Calculated properties

Q: What does SCAN+rVV10 give for ordered Mg$_{0.75}$Cd$_{0.25}$Te$_{0.25}$S$_{0.75}$ [No. 160] (uniaxial strain ∥ [11$\bar{2}$0]: +0.5%)?
A: The energy relative to the unstrained cell is 0.693 meV/atom and the uniaxial stress, positive in tension is 0.116 GPa.

Q: What does LDA give for ordered In$_{0.25}$Al$_{0.75}$P$_{0.75}$Sb$_{0.25}$ [No. 25] ((001) in-plane biaxial strain of -1.5%)?
A: The energy relative to the unstrained cell is 3.553 meV/atom and the mean in-plane stress, positive in tension is -1.678 GPa.

Q: What does vdW-DF-C09 give for CdZn$_{2}$STe$_{2}$ [No. 119] (uniaxial strain ∥ [001]: +1.5%)?
A: The energy relative to the unstrained cell is 0.619 meV/atom and the uniaxial stress, positive in tension is 0.538 GPa.

Task: estimate the r²SCAN result for Sc4PSe3 [Pm-3m] (-2% biaxial strain in the (111) plane).
Answer: energy relative to the unstrained cell 7.673 meV/atom and mean in-plane stress, positive in tension -3.140 GPa

Q: What does MACE-MPA-0 (machine-learned potential) give for cubic CaZrF$_{6}$ ((001) in-plane biaxial strain of +2.4%)?
A: The energy relative to the unstrained cell is 9.045 meV/atom and the mean in-plane stress, positive in tension is 2.781 GPa.

Q: What does LDA give for ordered Cd$_{0.8}$Hg$_{0.2}$S$_{0.8}$Te$_{0.2}$ [No. 44] ((001) in-plane biaxial strain of +2%)?
A: The energy relative to the unstrained cell is 3.051 meV/atom and the mean in-plane stress, positive in tension is 0.925 GPa.

Task: estimate the r²SCAN result for half-Heusler HfPdSn ((111) in-plane biaxial strain of -1.2%).
Answer: energy relative to the unstrained cell 5.083 meV/atom and mean in-plane stress, positive in tension -3.256 GPa

Q: What does Tersoff (force field) give for ordered Si$_{0.4375}$Ge$_{0.5625}$ [No. 156] (ε = +2.4% along [0001], all other strain components zero)?
A: The energy relative to the unstrained cell is 6.546 meV/atom and the uniaxial stress, positive in tension is 4.006 GPa.

Q: What does LDA give for CuBS$_{2}$ [No. 122] ((110) in-plane biaxial strain of +3%)?
A: The energy relative to the unstrained cell is 20.14 meV/atom and the mean in-plane stress, positive in tension is 7.796 GPa.

Task: estimate the PBEsol result for RbO2Cl [Cmcm] (+5.4% shear strain between [001] and [100]).
Answer: energy relative to the unstrained cell 0.888 meV/atom and shear stress 0.273 GPa

Q: What does r²SCAN give for Mg2AgInSe4 [I-42m] (+1.5% biaxial strain in the (100) plane)?
A: The energy relative to the unstrained cell is 1.578 meV/atom and the mean in-plane stress, positive in tension is 0.615 GPa.

Q: What does PET-OMat-S (machine-learned potential) give for TiZnBi [No. 139] (shear strain of +3.6% between the [110] and [001] directions)?
A: The energy relative to the unstrained cell is 2.355 meV/atom and the shear stress is 1.105 GPa.

Q: What does optB88-vdW give for Rb$_{2}$AgRhH$_{6}$ [No. 164] ((0001) in-plane biaxial strain of -1.5%)?
A: The energy relative to the unstrained cell is 1.135 meV/atom and the mean in-plane stress, positive in tension is -0.773 GPa.

Task: estimate the PET-MAD-S 1.6 (machine-learned potential) result for AgTlSe$_{2}$ [No. 166] ((11$\bar{2}$0) in-plane biaxial strain of +2.4%).
Answer: energy relative to the unstrained cell 6.675 meV/atom and mean in-plane stress, positive in tension 1.863 GPa

Q: What does MACE-MPA-0+D3(BJ) (machine-learned potential) give for cinnabar-type HgSe ((11$\bar{2}$0) in-plane biaxial strain of +1.5%)?
A: The energy relative to the unstrained cell is 2.184 meV/atom and the mean in-plane stress, positive in tension is 0.867 GPa.

Q: What does GFN1-xTB (tight binding) give for 27R-SiC [No. 160] ((0001) in-plane biaxial strain of -0.8%)?
A: The energy relative to the unstrained cell is 2.251 meV/atom and the mean in-plane stress, positive in tension is -4.037 GPa.